{"compound": "aqueous conversion of [Ca(H2SiO4)(H2O)6] (capped octahedral, singlet, ligand bound by 1 O, protonated at O ×2) to [Ca(H3SiO4)(OH)(H2O)5] (pentagonal bipyramidal, singlet, ligand bound by 1 O, protonated at O ×3)", "system": "balanced by liquid water; ligand, in any protonation state: silicate", "method": "LC-ωPBE-D3(BJ)/SMD//B3LYP-D4 with no outer waters", "remark": "not checked against measurements", "standard Gibbs energy change at 25 °C [kJ/mol]": 3.2}
{"compound": "aqueous conversion of [Ce(C6H5O7)(H2O)5]⁺ (dodecahedral, singlet, ligand bound by 1 alcohol O and 2 carboxyl O, protonated at carboxyl O) to [Ce(C6H6O7)(OH)(H2O)3]⁺ (pentagonal bipyramidal, singlet, ligand bound by 1 alcohol O and 2 carboxyl O, protonated at carboxyl O ×2)", "system": "balanced by liquid water; ligand, in any protonation state: citrate", "method": "PBE0-D3(BJ)/SMD//B3LYP-D4 with no outer waters", "remark": "not checked against measurements", "standard Gibbs energy change at 25 °C [kJ/mol]": 10.6}